Computed values

| Compound | Space group | System | Method | Remark | Result |
|---|---|---|---|---|---|
| rhombohedral Pb3CdSnS5 | R3m | (11-20) facet, 4.1 Å thick film | HSE06 | - | calculated smallest valence-to-conduction band gap at the same k-point 2.526 eV |
| tetragonal BaGa2Ge2 | I4/mmm | (100) facet, 13.4 Å thick film | r2SCAN | doubtful | average DOS within approximately ±0.2 eV of the Fermi level 0.407 states/eV per atom |
| rhombohedral Y2Pd6Si | R-3m | - | PET-MAD-S 1.6 (machine-learned potential) | - | C44 40.83 GPa; Γ-point frequency of the computational cell's topmost phonon branch 432.5 cm-1; ν_H 0.360; polycrystalline longitudinal sound velocity 4.632 km s⁻¹; isotropic aggregate V_S 2.163 km s⁻¹; θ_D from elastic constants 279.1 K |
| hexagonal Sc4InSnC2 | P-6m2 | - | PBEsol | - | C33 185.5 GPa; C44 51.70 GPa; ν_H 0.232; polycrystalline longitudinal sound velocity 5.916 km s⁻¹; isotropic aggregate V_S 3.495 km s⁻¹; θ_D from elastic constants 440.6 K |